First-principles data

compound & symmetry & system & theory & remark & result \\
\hline
rhombohedral Bi & R-3m, no. 166 & (10-11) surface, slab thickness = 7.6 Å & PBE & - & average nearest-neighbor distance 3.125 Å; slab thickness d between the centres of the outermost atoms 5.525 Å; smallest interatomic separation 3.125 Å \\
Ga2SeS & P3m1 & sheet, 3 layers & PBE+D3(BJ) & - & average nearest-neighbor distance 2.419 Å; thickness t measured between outermost atomic centres 20.42 Å; average interlayer distance d 7.837 Å \\
orthorhombic Si1 Ti1 & Cmmm, no. 65 & (010) surface, slab thickness = 16.8 Å & PBE & - & average nearest-neighbor distance 2.641 Å; slab thickness d between the centres of the outermost atoms 14.69 Å; smallest interatomic separation 2.640 Å \\
Nb2WMoO8 & Pmmm & As substituting for O (next to 1 Nb and 2 W), 6.25% As & PBE & - & N(E) within ~0.4 eV of E$_F$ 0.445 states/eV per atom \\
tetragonal Cu1 O2 Sn1 & P4mm, no. 99 & - & r2SCAN+D3(BJ) & - & average volume per atom 15.9 A^3/atom \\
rhombohedral Al1 In1 N1 Sb1 & R3m, no. 160 & - & PET-MAD-S 1.6 (machine-learned potential) & - & lowest optical-branch frequency at the BZ center (negative for an imaginary mode) 71.74 1/cm \\
monoclinic Mg1 O6 V2 & C2/m, no. 12 & neutral Mg-on-vanadium antisite defect, simulation box of 27 atoms & PBEsol & - & net spin magnetic moment per cell 0.999 Bohr magnetons; max. atomic spin moment m$_s$ 0.399 Bohr magnetons \\
monoclinic ordered Mg$_{0.5}$Cd$_{0.5}$Cu$_2$SiSe$_4$ & Pm, no. 6 & - & MACE-MPA-0 (machine-learned potential) & - & Voigt–Reuss–Hill shear modulus 19.97 GPa; Young's modulus (Voigt–Reuss–Hill average) 53.62 GPa; largest normal-mode wavenumber at the simulation cell's Brillouin-zone center 377.1 1/cm; excess enthalpy over a mechanical mixture of Pmn21 MgCu$_2$SiSe$_4$ and Pmn21 CdCu$_2$SiSe$_4$ 0.293 meV atom⁻¹; Voigt-Reuss-Hill Poisson ratio ν$_{VRH}$ 0.343; polycrystalline longitudinal elastic wave velocity v$_l$ 4.131 km s⁻¹ \\
trigonal Cl3 K2 Na1 & P-3m1, no. 164 & Cs on the K site, 1 out of 8 & HSE06 & - & computed largest energy gap near the Fermi level 6.428 eV; computed energy separation between the highest filled and lowest empty states 6.428 eV \\
RuPdSi4 & R-3m & As substituting for Si (10-fold site), 6.25% As & PBEsol & - & N(E) within ~0.4 eV of E$_F$ 0.328 states/eV per atom \\
CaPbMo2O8 & I-4 & neutral O vacancy (site 2 of 2), 24-atom cell, from the pure elements & r²SCAN & - & E$_{form}$ 5.12 eV \\
rhombohedral Al1 In2 O6 Sc1 & R3, no. 146 & - & PBEsol & - & m$_e$* 0.32 mₑ \\
monoclinic Hf1 N3 Nb1 Zr1 & C2, no. 5 & - & PBEsol & - & N(E) within ~0.4 eV of E$_F$ 0.336 states/eV per atom \\
rhombohedral As1 Ga1 In1 N1 & R3m, no. 160 & - & PBE & - & N(E) within ~0.2 eV of E$_F$ 0.097 states/eV per atom \\
hexagonal N1 Zr1 & P6$_3$/mmc, no. 194 & (10-10) surface, slab thickness = 8.3 Å & PBE & - & average nearest-neighbor distance 2.242 Å; slab thickness d between the centres of the outermost atoms 6.913 Å; smallest interatomic separation 2.206 Å \\
monoclinic ordered Sc$_{0.5}$Al$_{0.5}$N & C2/m, no. 12 & Ge on the Al site (site 2 of 2), 1 out of 6 & PBE & - & substitution energy 3.83 eV \\
tetragonal ordered Hf$_{0.25}$Zr$_{0.25}$Ti$_{0.5}$N & I4/mmm, no. 139 & Ta on the Hf site, 1 out of 4 & PET-MAD-S 1.6 (machine-learned potential) & - & substitution energy 1.59 eV \\
monoclinic ordered K$_{0.5}$Na$_{0.5}$HSe & Pm, no. 6 & - & r²SCAN & - & average volume per atom 22.9 A^3/atom \\
HfTe2 & P-3m1 & - & r²SCAN & - & N(E) within ~0.2 eV of E$_F$ 0.228 states/eV per atom; average v$_F$ 4.632 10⁵ m/s \\
orthorhombic ordered Sn$_{0.25}$Si$_{0.75}$ & Cmcm, no. 63 & (001) surface, film thickness: 8.0 Å, termination: H & r²SCAN & - & ionization energy 4.83 eV \\
monoclinic C1 Si2 Sn1 & Cm, no. 8 & - & PBEsol & - & computed band-gap energy 0.00 eV \\
YVO4 & I41/amd & neutral H interstitial, 36-atom cell, from the pure elements & r²SCAN & - & E$_{form}$ 0.80 eV \\
orthorhombic ordered Ga$_{0.5}$Al$_{0.5}$Sb$_{0.25}$As$_{0.75}$ & Fmm2, no. 42 & - & PBE & - & average distance between Sb and its 4 nearest neighbours 2.648 Å \\
WMoS2Te2 & Cm & sheet, 1 layer & HSE06@PBE & - & computed band-gap energy 1.55 eV \\
hexagonal ordered Mg$_{0.75}$Zn$_{0.25}$O & P-6m2, no. 187 & neutral Zn-on-Mg antisite defect (site 1 of 2), simulation box of 32 atoms & LDA & - & computed largest energy gap near the Fermi level 1.883 eV; computed energy separation between the highest filled and lowest empty states 1.883 eV \\
NaTl-type LiZn & Fd-3m, no. 227 & (111) surface, slab thickness = 14.0 Å & PBEsol & - & N(E) within ~0.2 eV of E$_F$ 0.402 states/eV per atom \\
trigonal C5 Si1 & P3m1, no. 156 & neutral vacant C site (site 1 of 5), in-plane biaxial strain of +0.75%, (0001) orientation (pseudocubic {111}), 54-atom simulation cell, Si-rich growth conditions & PBE+D3(BJ) & doubtful: it includes the strain energy of another functional's geometry & E$_{form}$ 0.78 eV \\
orthorhombic ordered NiGe$_{0.5}$Si$_{0.5}$ & Pmc2$_1$, no. 26 & (010) surface, slab thickness = 11.2 Å & PBEsol & - & average nearest-neighbor distance 2.279 Å; slab thickness d between the centres of the outermost atoms 9.778 Å; smallest interatomic separation 2.211 Å \\
rhombohedral Co1 Ni1 Si4 & R-3m, no. 166 & - & PET-OMat-S (machine-learned potential) & - & average volume per atom 13.0 A^3/atom \\
tetragonal Cu2 La1 Sn2 & P4/nmm, no. 129 & Sb on the Sn site (5-fold site), dopant: Sb, 25% & WC & - & N(E) within ~0.4 eV of E$_F$ 0.310 states/eV per atom \\
Sb2Te3 & R-3m & sheet, 3 layers & PBEsol+D3(BJ) & - & conduction band minimum below the vacuum level 4.16 eV \\
orthorhombic Al1 As2 K2 Na1 & Ibam, no. 72 & - & PBE & - & average volume per atom 28.0 A^3/atom \\